Simulation summary

| Compound | Symmetry | System | Theory | Result |
|---|---|---|---|---|
| Cd5ZnS2Se4 | P31m | - | GW (G0W0@r²SCAN) | theoretical widest gap near the Fermi level 1.665 eV; theoretical gap between filled and empty levels 1.665 eV |
| Al1 B2 P3 | Pmm2, no. 25 | Ga_Al, site fraction 1/8 | evGW0@PBEsol | theoretical widest gap near the Fermi level 1.080 eV; theoretical gap between filled and empty levels 1.080 eV |
| Ag2 H1 P1 S4 | P1, no. 1 | Si_P, site fraction 1/4 | HSE | theoretical widest gap near the Fermi level 2.844 eV; theoretical gap between filled and empty levels 0.000 eV |
| Hg3 Se4 Te2 Zn3 | Cm, no. 8 | V_Te⁰ (next to 2 Hg and 2 Zn), simulation box of 36 atoms | GGA-PBEsol | theoretical widest gap near the Fermi level 0.727 eV; theoretical gap between filled and empty levels 0.727 eV |
| Cr2 H4 K2 Mg1 O10 | P1̄, no. 2 | - | PBE0 | theoretical widest gap near the Fermi level 5.042 eV; theoretical gap between filled and empty levels 5.042 eV |
| sodium strontium tin iodide Na₂SrSnI₆ | R3, no. 146 | - | GW (G0W0@PBEsol) | theoretical widest gap near the Fermi level 4.261 eV; theoretical gap between filled and empty levels 4.261 eV |
| francium thallium iodide FrTl₃I₄ | Cmmm, no. 65 | V_Tl⁰ (site 2 of 2), simulation box of 32 atoms | r²SCAN | theoretical widest gap near the Fermi level 3.091 eV; theoretical gap between filled and empty levels 0.000 eV |
| scheelite-type BaWO₄ | I4₁/a, no. 88 | Na_Ba, site fraction 1/8 | HSE | theoretical widest gap near the Fermi level 5.987 eV; theoretical gap between filled and empty levels 0.000 eV; net spin moment of the cell 1 μB; largest spin moment on one atom 0.107 μB |